Calculated properties

Q: What does Boltzmann equation in r2SCAN+rVV10 give for chalcopyrite SnMgSb2 (temperature: 300)?
A: The Tr(κ_L)/3 at room temperature from DFT (r2SCAN) and the Boltzmann transport equation is 7.91 W/m·K, the κ_lat along the lowest-conductivity axis (T = 300 K, BTE, r²SCAN) is 7.87 W/m·K, the max-to-min anisotropy ratio of the phonon thermal conductivity at room temperature from r²SCAN BTE calculations is 1.02, the average phonon linewidth-to-frequency ratio at room temperature from the Boltzmann transport equation with r2SCAN is 0.93 % and the Wigner coherence term as a fraction of the total lattice thermal conductivity at room temperature (r2SCAN, Boltzmann transport) is 0.97 %.

Q: What does phonons at Γ and the response to a field (r2SCAN+rVV10) give for monoclinic barium diselenide (C2/c, No. 15) (temperature: 600, bands: hse06, carriers: electrons, doping: 19)?
A: The static relative permittivity supplied to AMSET is 11.3 and the effective polar phonon energy is 16 meV.

Q: What does G0W0 from r2SCAN give for rhombohedral TaCaN2 (R-3m, No. 166) (start: r²SCAN)?
A: The G0W0 electron lifetime at 2 eV is 3.2 fs, the single-shot GW inelastic MFP of excited electrons at 2 eV is 1.7 nm, the G0W0 hole lifetime at 2 eV is 3.4 fs, the G0W0 hole inelastic mean free path at 2 eV is 1.6 nm and the single-shot GW inelastic MFP of excited electrons at 5 eV is 1.2 nm.

Task: estimate the r²SCAN result for tetragonal AlInMnS4 (I-4, No. 82).
Answer: calculated VBM–CBM gap 2.51 eV

Q: What does r²SCAN give for tetragonal NbTi2O6 (I41/amd, No. 141)?
A: The calculated VBM–CBM gap is 0.00 eV.

Task: estimate the r²SCAN result for orthorhombic Ga3Fe3Mn2 (Pmmm, No. 47).
Answer: average volume per atom 12.9 Å3/atom

Q: What does r2SCAN+rVV10 give for the (211) face of tetragonal Al2GaZn (P4/mmm, No. 123)?
A: The WF is 4.29 eV.

Q: What does r²SCAN give for monoclinic VRuO4 (P2/c, No. 13)?
A: The average volume per atom is 11.7 Å3/atom.

Task: estimate the r²SCAN result for tetragonal BeNiMn2 (P4/nmm, No. 129).
Answer: density ρ 6.38 g cm⁻³, ΔE vs. competing phases 118 meV per atom, cohesive energy (E_coh) 3.87 eV atom⁻¹ and density of states at the Fermi level 0.48 per eV per atom

Task: estimate the r²SCAN result for cubic PbSr3O4 (I-43m, No. 217).
Answer: heat of formation -2.54 eV atom⁻¹

Q: What does Boltzmann equation in PET-MAD, on a structure that the potential relaxed and DFT didn't give for RbInHf2N4 (R-3m) (temperature: 300)?
A: The average lattice thermal conductivity at room temperature from the Boltzmann transport equation with a machine-learned potential is 9.91 W/m·K, the MLIP-BTE lattice thermal conductivity κ_L in the best-conducting direction at room temperature is 12.74 W/m·K, the min. principal κ_L (300 K, BTE, MLIP) is 4.24 W/m·K, the κ_L anisotropy (max/min) at room temperature from the phonon BTE with an ML potential is 3.01, the mean lattice contribution to the thermal conductivity at room temperature with all elements monoisotopic (Boltzmann equation, machine-learnt potential) is 10.01 W/m·K and the mean relative phonon linewidth at room temperature (BTE, machine-learning potential) is 1.92 %.

Q: What does r2SCAN, at 300 K with vibrations give for orthorhombic ScLaSe3 (Pnma, No. 62)?
A: The mean atomic volume at room temperature (r²SCAN, lattice vibrations included) is 26.24 Å3/atom.

Q: What does r2SCAN+rVV10 give for the (001) surface of TlYTe4 (I4/mcm)?
A: The E_vac − E_VBM is 3.42 eV.

Task: estimate the GGA-PBEsol result for the (210) face of cubic Co4ZrLu (F-43m, No. 216) (spin polarisation off).
Answer: surface energy 2.52 J m-2

Q: What does r2SCANh give for orthorhombic Ti3GeO8 (Cmmm, No. 65)?
A: The calculated VBM–CBM gap is 2.88 eV.

Q: What does DD-r2SCANH give for Cs2SmReN4 (P21/m) (remark: 4f levels left out)?
A: The bandgap difference (lowest direct − fundamental, DD-r2SCANH) is 0.14 eV.

Task: estimate the r2SCANh result for tetragonal Pb2TeF2 (I4/mmm, No. 139).
Answer: heat of formation -1.67 eV atom⁻¹

Q: What does r²SCAN give for orthorhombic PdRhW (Imm2, No. 44)?
A: The K_0 is 281 GPa.

Q: What does r²SCAN give for hexagonal BeIr (P-6m2, No. 187)?
A: The heat of formation is -0.46 eV atom⁻¹.

Task: estimate the r²SCAN result for tetragonal sodium holmium fluoride (I41/a, No. 88) (gap: HSE06, wavelength: 589, thickness: 500) (remark: 4f levels left out).
Answer: calculated Kane energy E_P of the lowest direct interband transition 0.00 eV

Q: What does r²SCAN give for orthorhombic TiSc4O8 (Amm2, No. 38)?
A: The shear elastic modulus is 59 GPa and the Young's modulus of elasticity is 158 GPa.

Q: What does r²SCAN give for tetragonal Pb4NiK (I4/mcm, No. 140)?
A: The density ρ is 8.27 g cm⁻³, the cohesive energy (E_coh) is 2.87 eV atom⁻¹ and the density of states at the Fermi level is 0.615 per eV per atom.

Task: estimate the r²SCAN result for rhombohedral Ni8LiO9 (R-3, No. 148).
Answer: density ρ 6.46 g cm⁻³, ΔE vs. competing phases 17 meV per atom, cohesive energy (E_coh) 4.81 eV atom⁻¹ and density of states at the Fermi level 0.69 per eV per atom

Q: What does r²SCAN give for orthorhombic Pt2K2Ge (Immm, No. 71)?
A: The ρ(300 K) is 25.2 micro-ohm cm.